Simulation summary

Task: estimate the r2SCAN result for sulfur on the phosphorus site in Pd<sub>3</sub>Ba<sub>8</sub>P (R-3m) (on 1 of 4 sublattice sites).
Answer: lattice parameter along the a axis 9.299 angstrom, unit-cell parameter c 22.92 angstrom, average distance from the dopant site to its 6 nearest neighbors 3.175 angstrom and change in average atomic volume -0.506 %

Q: What does r2SCAN give for AuSi<sub>7</sub>C<sub>8</sub> (Cm) (two widely spaced dopants)?
A: The lattice parameter along the a axis is 10.25 angstrom, the lattice constant b is 12.44 angstrom, the unit-cell parameter c is 7.476 angstrom and the minimum distance between the two gold atoms is 4.834 angstrom.

Task: estimate the r2SCAN result for CuLaP (Cmcm).
Answer: lattice parameter along the a axis 4.021 angstrom, lattice constant b 6.965 angstrom, unit-cell parameter c 8.562 angstrom, calculated density 6.466 g/cm³, average nearest-neighbour interatomic distance 2.600 angstrom and average distance between P and its 3 nearest neighbours 2.322 angstrom

Q: What does r2SCAN give for NbGe (P2<sub>1</sub>3)?
A: The lattice parameter along the a axis is 5.136 angstrom, the calculated density is 8.116 g/cm³, the average nearest-neighbour interatomic distance is 2.601 angstrom and the shortest interatomic contact is 2.601 angstrom.

Task: estimate the r2SCAN result for Y<sub>3</sub>Ge<sub>2</sub> (P4/mbm).
Answer: lattice parameter along the a axis 7.588 angstrom, unit-cell parameter c 4.257 angstrom, calculated density 5.582 g/cm³, average nearest-neighbour interatomic distance 2.893 angstrom and shortest interatomic contact 2.692 angstrom

Task: estimate the r2SCAN result for zinc on the boron site in beta-potassium borohydride (on 1 of 8 sublattice sites).
Answer: lattice parameter along the a axis 4.713 angstrom, unit-cell parameter c 6.667 angstrom, average distance from the dopant site to its 4 nearest neighbors 1.609 angstrom and change in average atomic volume 3.196 %

Q: What does r2SCAN give for germanium on the copper site in L12 Cu<sub>3</sub>Pd (on 1 of 24 sublattice sites)?
A: The lattice parameter along the a axis is 3.681 angstrom, the average distance from the dopant site to its 12 nearest neighbors is 2.622 angstrom and the change in average atomic volume is 0.671 %.

Q: What does r2SCAN give for Ag2PdSn (P-6m2)?
A: The lattice parameter along the a axis is 3.040 angstrom, the unit-cell parameter c is 9.426 angstrom, the calculated density is 9.703 g/cm³, the average nearest-neighbour interatomic distance is 2.856 angstrom and the shortest interatomic contact is 2.795 angstrom.

Task: estimate the r2SCAN result for platinum on the nickel site (site 4 of 4) in Ni<sub>9</sub>GeSb<sub>2</sub> (P4/mmm) (11.1% Pt substitution).
Answer: lattice parameter along the a axis 3.686 angstrom, unit-cell parameter c 11.08 angstrom, average distance from the dopant site to its 12 nearest neighbors 2.649 angstrom and change in average atomic volume 4.048 %

Q: What does r2SCAN give for Zr<sub>2</sub>HfN (Cmc2<sub>1</sub>)?
A: The lattice parameter along the a axis is 3.237 angstrom, the lattice constant b is 17.01 angstrom and the unit-cell parameter c is 5.203 angstrom.

Task: estimate the r2SCAN+rVV10 result for nickel on the sulfur site in GaS (gallium(II) sulfide) (R-3m) (on 1 of 14 sublattice sites).
Answer: lattice parameter along the a axis 3.571 angstrom, unit-cell parameter c 22.55 angstrom, average distance from the dopant site to its 3 nearest neighbors 2.347 angstrom and change in average atomic volume -3.960 %

Q: What does r2SCAN give for aluminum on the copper site in KCuF<sub>3</sub> (potassium copper fluoride) (Pm-3m) (on 1 of 7 sublattice sites)?
A: The lattice parameter along the a axis is 4.013 angstrom, the average distance from the dopant site to its 6 nearest neighbors is 1.809 angstrom and the change in average atomic volume is 1.035 %.